Calculated properties

tetragonal Pb3ZnSe4 [#123]
functional: GFN1-xTB (tight binding)
lowest optical phonon frequency at Γ (imaginary shown as negative): 30.10 cm^-1

Co7In [Fm-3m]
functional: PET-OMat-S (machine-learned potential)
isotropic shear modulus μ (Hill approximation): 72.16 GPa
VRH Young's modulus: 189.4 GPa
single-crystal elastic constant C11: 222.5 GPa
single-crystal elastic constant C12: 140.9 GPa
single-crystal elastic constant C44: 105.7 GPa
Voigt-Reuss-Hill Poisson ratio ν_VRH: 0.312

Pd3Cu2Ge [Cmmm], -3% uniaxial strain along [010]
functional: DFT (r2SCAN)
DOS within ~0.2 eV of EF: 0.245 states/eV per atom
strain energy per atom: 4.286 meV per atom
axial stress under uniaxial loading (tensile positive): -3.261 GPa

tetragonal BaLaTi2O6 [#123]
functional: MACE-MPA-0 (machine-learned potential)
single-crystal elastic constant C44: 87.73 GPa
Voigt-Reuss-Hill Poisson ratio ν_VRH: 0.284
speed of sound (longitudinal, polycrystalline): 6.976 km s⁻¹
polycrystalline transverse sound velocity: 3.831 km s⁻¹
elastic-constant Debye temperature TD: 544.0 K

CaNi4O8 [R-3m]
functional: DFT (r2SCAN)
magnetization M: 0.15 Bohr magnetons per atom

tetragonal TiPtHg [#129], applied [100]–[001] shear of +3.6%
functional: MACE-MPA-0 (machine-learned potential)
strain energy per atom: 2.923 meV per atom
shear stress: 1.424 GPa

Hf2LiIn [P4/mmm]
functional: HISS
computed electronic band gap: 0.00 eV

monoclinic hafnium molybdate [#15]
functional: r2SCAN+rVV10
cell volume per atom: 12.7 Å3/atom

orthorhombic VCrB2 [#38], P = 2.5 GPa
functional: PET-MAD-S 1.6 (machine-learned potential)
lowest optical phonon frequency at Γ (imaginary shown as negative): 280.9 cm^-1

rhombohedral Zr2Cr3Ir [#166], cell parameters taken from Zr2V3Ir
functional: DFT (r2SCAN)
nearest-neighbor distance averaged over all atoms: 2.742 Å
average nearest-neighbor distance at the 6-coordinate Cr site: 2.595 Å

monoclinic Sr2CuAgAl4Si2 [#5]
functional: PET-OMat-S (machine-learned potential)
heat of formation: -0.31 eV/atom

rock-salt InSe [Fm-3m], +1% uniaxial strain along [001]
functional: PET-OMAD-S (machine-learned potential)
lowest optical phonon frequency at Γ (imaginary shown as negative): 86.26 cm^-1